Simulation summary

Formula  System  Method  Remark  ΔE_ads relative to the clean surface (positive = weaker adsorption) [eV]
NH2NH(ads) on Ru(0001) at a preadsorbed hfac coverage of 1.3 nm⁻²  1.59 nm² cell, hfac: hexafluoroacetylacetonate  optB88-vdW//rev-vdW-DF2  the same calculation in rev-vdW-DF2 missed its lab check on clean surfaces; the clean surface's cell may differ in width  -0.45
SiH4/CoSi2(111) (Si-terminated) with 2.7 Cp/nm² preadsorbed  surface cell area 1.49 nm²  rev-vdW-DF2  this method missed its lab check on clean surfaces; the search may have missed a lower arrangement of the layer; the clean surface's cell may differ in width  -0.04
SiH4 adsorbed on the CH3O-precovered Si-terminated TaSi2(10-12) surface (7.9 CH3O/nm²)  surface cell area 1.53 nm²  RPBE//rev-vdW-DF2  the same calculation in rev-vdW-DF2 missed its lab check on clean surfaces; the surface itself rearranges; the layer rearranges into a lower form than its reference; an adsorbed state may be short-lived; it may split as it lands; the layer has a lower arrangement that the search missed; the search may have missed a lower arrangement of the layer; may include a further rebuilding of the surface; the clean surface was searched harder than the layer; it binds differently on the clean surface  0.31
AlI3 adsorbed on Al/Co-terminated CoAl(110) precovered with 3.3 I per nm²  0.91 nm² cell  RPBE//rev-vdW-DF2  the same calculation in rev-vdW-DF2 missed its lab check on clean surfaces; an adsorbate has partly split; it may split as it lands; a ligand has nearly left the adsorbed molecule  1.18
SiHI2 adsorbed on Si-terminated Mo3Si(110) precovered with 5.9 O per nm²  1.35 nm² cell  rev-vdW-DF2  this method missed its lab check on clean surfaces; the layer rearranges into a higher form than its reference, and a lower one may exist; an adsorbed state may be short-lived  0.31
H2O adsorbed on the MeCp-precovered Ir(211) surface (1.6 MeCp/nm²)  surface cell area 1.82 nm²  RPBE//rev-vdW-DF2  the same calculation in rev-vdW-DF2 missed its lab check on clean surfaces; the clean surface's cell may differ in width  0.13
SiH2Cl adsorbed on Si-terminated tetragonal MoSi2(112) precovered with 6.5 Br per nm²  1.24 nm² cell  r2SCAN+rVV10//rev-vdW-DF2  the same calculation in rev-vdW-DF2 missed its lab check on clean surfaces; the surface itself rearranges; the layer rearranges into a higher form than its reference, and a lower one may exist; an adsorbed state may be short-lived; the layer has a lower arrangement that the search missed  0.83
atomic I adsorbed on Co/Si-terminated CoSi(100) precovered with 1.9 (EtCp) per nm²  surface cell area 1.56 nm²  RPBE//rev-vdW-DF2  the same calculation in rev-vdW-DF2 missed its lab check on clean surfaces; the clean surface's cell may differ in width  0.10